Computed values

| Compound | Space group | Case | Method | Remark | Result |
|---|---|---|---|---|---|
| dissociation of adsorbed CH2CHCCH into adsorbed CH2CHCC and an adsorbed H atom on Si-terminated PtSi(011) (axes b < a < c) | - | - | r2SCAN+rVV10//rev-vdW-DF2 | not checked against measurements; the surface itself rearranges | reaction energy relative to isolated adsorbed species, without coadsorbate interactions 0.58 eV |
| the gas-phase dissociative electron attachment e⁻ + SiH2(NMe3) → SiH(NMe3)⁻ (as loosely held pieces) + H | - | - | CCSD(T)//ωB97X-D3(BJ) | not checked against measurements; a ground state's spin is unsure | thermochemical reaction threshold ΔE(0 K) 3.25 eV |
| a single Ag adatom on bare α-Al2O3(0001) | - | - | transition-state theory on PBEsol | the same calculation in r2SCAN+rVV10 missed its lab check on barriers; the prefactor is assumed, and may be tenfold off | surface-diffusion hop rate per path, lowest-barrier direction, 25 °C 6.3e+09 s⁻¹; surface-diffusion hop rate per path, lowest-barrier direction, 100 °C 3.2e+10 s⁻¹; surface-diffusion hop rate per path, lowest-barrier direction, 250 °C 2.1e+11 s⁻¹; surface-diffusion hop rate per path, lowest-barrier direction, 400 °C 6.6e+11 s⁻¹ |
| orthorhombic TaRuB | Pmma | r2SCAN-relaxed structure, b < c < a | LAK | - | Sharvin conductance per unit area through the (001) plane 0.202 ×10¹⁵ S/m²; Sharvin conductance per unit area through the (100) plane 0.399 ×10¹⁵ S/m²; Sharvin conductance per unit area through the (010) plane 0.870 ×10¹⁵ S/m²; Sharvin conductance per unit area through the (110) plane 0.844 ×10¹⁵ S/m²; Sharvin conductance per unit area through the (101) plane 0.274 ×10¹⁵ S/m²; Sharvin conductance per unit area through the (011) plane 0.781 ×10¹⁵ S/m² |
| cubic RhAl | Pm-3m | free-standing (110) slab, 1.05 nm thick,, 5-atomic-layer slab, ordered F adsorption on the top side at a coverage of 8 × 10¹⁴ atoms/cm², conduction along [1-10] at 300 K | PBEsol on rescaled r2SCAN geometries | not checked against measurements | ballistic conductance divided by width (G_b/W) 5.06 G₀/nm; ballistic conductance per unit area 0.373 ×10¹⁵ S/m²; ratio of ballistic conductance per cross-sectional area to that of the bulk 0.883; conductivity normalised by its bulk value at the same constant τ 0.575; ballistic conductance normalised by that of the bare film for the same transport direction 0.960 |
| amorphous In-Ga mixed oxide with a molar In-to-Ga ratio of 1:1 | - | O vacancy holding two H (charge +1; as H2; the missing O was bonded to 1 In and 2 Ga; nearest metals Ga at 1.8 Å, In at 2.1 Å, Ga at 3.0 Å, Ga at 3.0 Å and Ga at 3.2 Å) | HSE06 on r2SCAN geometries | not checked against measurements; a learned potential made the glass; it may ionize in a larger cell; this form is never the stable one in HSE06 | second-moment width √M_2 of the full In, Ga and H ESR hyperfine envelope 154.1 mT; root-mean-square width of the entire electron spin resonance spectrum arising from indium, gallium and hydrogen hyperfine interactions (neglecting the nucleus that broadens it most) 79.2 mT; participation ratio (PR) of the spin density as a fraction of a roughly 180-atom cell 0.039 |
| bare CoSi2(111), ending in a Si-Co-Si trilayer | - | Ta atom (in Cl3Ta; bonded to 3 Cl, and to 4 Si and 3 Co of the surface) of reacted TaCl5 (split into Cl3Ta (on Co and Si), Cl (on Si) and Cl (on Co and Si)), coverage 0.91 per nm² | r2SCAN ΔSCF on r2SCAN+rVV10 geometries | its lab check passed, but had no case like this; its calibration, in a metal, may not carry over; other products may be lower; less sure for a transition metal in a compound | Fermi-referenced Ta 4f7/2 XPS binding energy calibrated to a single measured peak 23.39 eV |
| clean (2×2)-reconstructed AlN(0001) with aluminum adatoms | - | reaction GaCl(g) → GaCl* (adsorption of a growth species), cell cross-section 1.00 nm² parallel to the surface | r2SCAN+rVV10 | not checked against measurements; includes a rearrangement of the surface | energy change on adsorption ΔE -2.48 eV |